Calculated properties

We ran DFT-LDA on polar orthorhombic (Pca21) ZrO2 with Mg on 3.12% of the cation sites and compensating vacancies on 1.56% of the O sites ((001) film at +2% biaxial strain, one quasi-random Zr31MgO63 cell, uniform polarization reversal with the polar and spacer layers swapping roles) (remark: the same calculation in r2SCAN+rVV10 missed its lab check; real films switch at far lower fields) and found that its intrinsic coercive field from the path's steepest slope (forward) is 31.9 MV/cm and its intrinsic coercive field from the path's steepest slope (backward) is 22.2 MV/cm.

We ran LAK + defect scattering theory on substitutional magnesium (Mg_Ir) in iridium in Fm-3m (remark: spin-orbit coupling would change it) and found that its residual resistivity in the dilute limit is 3.93 μΩ cm per at.%.